First-principles data

the reaction RuF5* → RuF4* + F* on Ru(0001) precovered with 4.9 C2H5 per nm², 1.02 nm² cell by harmonic transition-state theory on rev-vdW-DF2 (remark: this method missed its lab check on clean surfaces' barriers; the layer rearranges into a higher form than its reference, and a lower one may exist; the layer has a lower arrangement that the search missed; the search may have missed a lower arrangement of the layer; may be too fast, as any rise to the separated fragments isn't counted; further bonds break past the saddle) -> log10 of the forward rate constant in s⁻¹ (200 °C) 10.6, log10 of the forward rate constant in s⁻¹ (300 °C) 11.1, log10 of the forward rate constant in s⁻¹ (400 °C) 11.4
Mo(CO)3* → Mo(CO)2* + CO* on Si-terminated Mo5Si3(110) by RPBE//rev-vdW-DF2 (remark: this method puts whole depositions too far uphill) -> reaction energy (each species adsorbed separately) -0.07 eV
orthorhombic Hf0.5Zr0.5O2 sandwiched between two TiN(111) electrodes with 5.6 extra O/nm², Hf atom (bonded to 6 O at 2.01 to 2.31 Å and 1 F at 2.08 Å; bonded to the added F; 2.7 Å into the orthorhombic Hf0.5Zr0.5O2 from the electrode's outer plane that the polarization points towards) at F on O's site (3.8 Å into the orthorhombic Hf0.5Zr0.5O2 from the electrode's outer plane that the polarization points towards) in a stack by r2SCAN ΔSCF (remark: atoms' shifts narrowly missed their lab check; one small model of the interface; the oxide has a head-to-head domain wall; without the defect, a final state screened by an electron from the metal, up to 1 eV under the poorly screened one; a final state screened by an electron from the metal, up to 1 eV under the poorly screened one; the frozen core made Hf's shifts 21% too large in test molecules) -> core-level Hf 4f binding-energy shift (relative to the same atom without the defect) -0.08 eV
amorphous InGaZnO_x (In/Ga/Zn molar ratio 4/1/1), O atom (bonded to 3 In and 1 Ga at 1.93 to 2.24 Å), undefected host, quenched structure no. 5 by r2SCAN with semicore states (remark: such values missed their lab check; a learned potential made the glass; the sign means little, as η is near 1) -> quadrupole coupling C_Q of ¹⁷O 1.79 MHz
single Cl adatom on uncoated ZrN(100) by rev-vdW-DF2 (remark: not checked against measurements; the program warned about an electronic state) -> adsorption energy from the free atom (negative if bound) -4.612 eV
monoclinic HfO2 (space group P21/c), Nb on Hf's site next to interstitial O, charge 0, spin 1/2, about C1 symmetry, nucleus: O with 3 Hf at 2.04 to 2.16 Å, 2.55 Å from the atom with the most spin by r2SCAN on HSE06 geometries (remark: this charge is never the stable one; in a test radical the isotropic part was over 25% off the all-electron value) -> isotropic ¹⁷O hyperfine coupling a -9.27 MHz, axial ¹⁷O hyperfine coupling b (A∥ = a + 2b) -6.20 MHz
N-doped antipolar Pbca ZrO2 (3.12% of anion sites) with charge-compensating vacancies on 1.56% of the O sites, constrained to polar-phase (001) (ε_biaxial = 0%), own most stable orientation, Zr32O61N2 per cell by HSE06 on r2SCAN+rVV10 geometries (remark: not checked against measurements) -> calculated band gap (counting any defect levels) 4.5 eV
interstitial H near the Ge(001)/Al2O3 interface, 2.2 Å into the Ge from interface 2, the lower (001) face of Ge against Al2O3, bonded to 1 O at charge +1, bonded to 1 Ge at charge -1 by HSE06 hybrid DFT (remark: one site in one model) -> net spin moment (charge state 0) 1 μB, length of the H atom's shortest bond, to Ge (charge state 0) 1.731 Å, intrinsic atomic orbital (IAO) charge of the H atom (charge state 0) -0.05 e, largest Hirshfeld spin of one atom, on Ge (charge state 0) 0.23 μB
polar o-ZrO2 co-doped with cation-site Ta (6.25%) and anion-site N (3.12%), σ = 0, one Zr30Ta2O62N2 SQS supercell, coherent polarization reversal with polar/spacer layer exchange by r2SCAN+rVV10 -> mean travel of the anions relative to the cations 0.570 Å, effective charge of an anion over its travel -2.00 e
monoclinic gallia, P substituting for O (PO), O site, CN = 3 (Ga), d_avg = 1.91 Å, M = 0 μB (q = +3), 1 μB (q = +2), metastable at q = +3 by HSE06 + one-dimensional multiphonon theory (remark: it has rearranged away from the named sites; one charge is never the lowest (negative U); from an extrapolated curve; such values missed their lab check badly, and real capture can be far faster) -> direct multiphonon capture cross-section at 300 K (electron capture at charge +3) 1.3e-14 cm², direct multiphonon capture cross-section at 150 K (electron capture at charge +3) 9.6e-15 cm², direct multiphonon capture cross-section at 450 K (electron capture at charge +3) 2e-14 cm², direct multiphonon capture coefficient at 300 K (electron capture at charge +3) 3e-07 cm³/s, activation energy of the capture cross-section near 300 K (electron capture at charge +3) 0.03 eV
W(NtBu)2(NMe2)2 adsorbed on bare rutile TiO2(110), coverage 0.65 per nm², reacted: split into WC10H24N3 (on O and Ti) and C2H6N (on Ti), 1 W-N bond opened by HSE06-D3//r2SCAN+rVV10 (remark: not checked against measurements; depends on the slab's thickness; other products may be lower) -> reactive adsorption energy from the gas (negative if exothermic) -3.23 eV
nickel at a Σ7 (321)[-111] symmetrical tilt grain boundary in face-centered cubic rhodium, boundary loaded with 1.23 solute atoms per nm² by DFT (PBEsol) (remark: the same calculation in r2SCAN missed its lab check) -> segregation energy from its most stable site in bulk Rh (negative if bound) (most stable site) -0.33 eV
Al2O3 on (0001) Al0.25Ga0.75N, added O atom (bonded to 1 H at 0.96 Å, 1 Ga at 1.84 Å and 1 Al at 1.96 Å; 0.7 Å into the amorphous Al2O3 from the interface at the Ga face (0001) of Al0.25Ga0.75N) at a Ga dangling bond (backed by three N) with added OH (charge 0; 0.3 Å into the amorphous Al2O3 from the interface at the Ga face (0001) of Al0.25Ga0.75N) in a stack by HSE06 hybrid DFT (remark: one small model of the interface; the glass has partly ordered) -> intrinsic-atomic-orbital (IAO) charge of O (ground state) -0.73 e
the gas-phase protolysis Ir(EtCp)(CO)2 + N2H4 → Ir(NH2NH)(CO)2 + EtCpH, EtCpH: 1-ethylcyclopentadiene by ωB97X-D3(BJ) -> activation entropy at 298 K and 1 bar (from separated reactants, singlet path) -171.4 J/(mol K), zero-point contribution to the activation enthalpy (from separated reactants, singlet path) -4.8 kJ/mol
clean Ti(0001), ordered monolayer of the carboxylic acid C9H18O2 (R-COOH → RCOO* + ½ H2, R = octyl), 5.39 molecules per square nanometre, with 2 in the computational cell by rev-vdW-DF2 (remark: this kind of calculation missed its lab check; r2SCAN+rVV10's magnetism here may be an artefact; a carboxylate has bent over, and binds through its carbon too; without spin, though the layer may be magnetic) -> monolayer thickness (from the uncoated surface's top atom to the molecules', not counting H) 10.8 Å
F-modified Si(100) (13.5 F nm⁻² added to the bare p(2×2) buckled-dimer reconstruction), one impact of a neutral 50 eV Ar atom, incident at 55° from the normal, on a line that passes 1.98 Å from F 1.0 Å above the top and 0.81 Å from F 0.9 Å above the top, slab at 0 K, at the moment of the greatest force on the projectile by RPBE on r2SCAN geometries (remark: not checked against measurements; one trajectory, not a mean) -> potential energy (relative to the slab at rest and the projectile far away) 13.78 eV
OH-terminated α-Al2O3(0001) with 15.3 bridging OH nm⁻², band of the bend of OH bonded to two Al (mixed with the wag of CH2 bonded to C and Ru; the 2nd highest in wavenumber of 3 such; one mode per cell) at the reacting site after the step Ru(dmbd)(CO)3 → Ru(dmbd)(CO)2* + CO (dmbd = 2,3-dimethylbutadiene), slab model with a cell area of 1.4 nm² by DFT (PBEsol) (remark: such values missed their lab check in r2SCAN+rVV10; the product may have lower forms) -> harmonic wavenumber 823 cm-1
an intermediate of the gas-phase ligand exchange Ta((CH3)3CN)(N(CH3)2)3 + BCl3 → Ta((CH3)3CN)(N(CH3)2)2Cl + BCl2N(CH3)2, singlet, with both the old and the new bonds by PBE0-D3(BJ)//ωB97X-D3(BJ) (remark: not checked against measurements) -> enthalpy at 298 K relative to the separated reactants -171.2 kJ/mol
Ti at the (114)[1-10] Σ9 STGB of fcc Ir, substitutional at Ir site, 3.19 solute atoms/nm² by r2SCAN meta-GGA (remark: a lower structure may exist) -> shortest Ti-Ti distance 2.72 Å, shortest Ti-Ir distance 2.73 Å, Bader charge of the Ti solute 1.46 e, expansion normal to the boundary, relative to the clean one -0.10 Å
clean β-Si3N4(0001) surface, surface Si atom (bonded to 3 N, and to C of the adsorbate; 0.2 Å below the adsorbate-free surface's top heavy atom) beside intact adsorbed Pt(MeCp)Me3, areal coverage of 0.67 per square nanometer by r2SCAN ΔSCF on r2SCAN+rVV10 geometries (remark: its lab check passed, but had no case like this; the surface is metastable, as it has a lower form; partly dissociated, with a bond stretched by over 18%; at best metastable, as a reacted form is lower) -> core-level Si 2p3/2 binding energy (from the vacuum level of the adsorbate-free surface, calibrated to one measured line) 106.49 eV, core-level Si 2p3/2 binding-energy shift (relative to the substrate's own line) -0.32 eV, initial-state part of the Si 2p3/2 shift (relative to the substrate's own line) -0.15 eV, final-state (screening) part of the Si 2p3/2 shift (relative to the substrate's own line) -0.17 eV
interstitial oxygen in low-density amorphous InGaZnO4 (5.53 g/cm³), at a site where it rests at charge 0 as a peroxide ion, with O bonded to Zn at 1.89 Å, In at 2.10 Å, and O bonded to Ga at 1.88 Å, Zn at 2.13 Å by HSE06 (relaxed in HSE06) (remark: a learned potential made the glass; not checked against measurements, and a related check on crystals missed; one site in one model) -> transition level below conduction band (0/-1) 1.01 eV, transition level above valence band (0/-2) 1.38 eV, transition level above valence band (0/-1) 1.47 eV
reaction SiH3CH3* → SiH2CH3* + H* on Si-terminated TaSi2(10-12) precovered with 3.9 N(CH3)2 per nm², periodic surface cell of 1.53 square nanometres by RPBE//rev-vdW-DF2 (remark: an adsorbed state may be short-lived; the surface itself rearranges; the layer rearranges into a higher form than its reference, and a lower one may exist; getting through the layer probably has a higher barrier; the reactant is unbound in this method, so this means little) -> activation barrier from the adsorbed reactant 0.71 eV
a-Ga-Zn-O (cation ratio Ga:Zn = 5:1), O atom (neighbours Ga at 1.80 Å (which has 4 O), Ga at 1.92 Å (6 O), Zn at 1.95 Å (4 O)), defect-free quenched configuration #7, spectral broadening 1 eV, measured ZnO peak used as the energy calibration standard by LAK with a full core hole on r2SCAN geometries (remark: such values missed their lab check; a learned potential made the glass) -> onset of the O K-edge absorption (where the cross-section reaches 0.25 Mb) 532.51 eV, centroid of the O K-edge absorption (over 528 to 548 eV) 539.02 eV, peak energy of the O K-edge absorption (1st of 3 peaks) 535.5 eV, peak energy of the O K-edge absorption (2nd of 3 peaks) 538.5 eV, peak energy of the O K-edge absorption (3rd of 3 peaks) 546.4 eV
Ru2Al3 (space group I4/mmm), Ag migration by the vacancy mechanism, on Ru's site, paired with a vacancy of Ru, rich limits set by the pure elements or spontaneous vacancies, ignoring other compounds by PBEsol on r2SCAN geometries (remark: the same calculation in r2SCAN missed its lab check; an upper bound; diffusion in real samples may be far faster) -> activation energy of diffusion with equilibrium vacancies (Ru-rich) 5.52 eV, activation energy of diffusion with equilibrium vacancies (Al-rich) 3.84 eV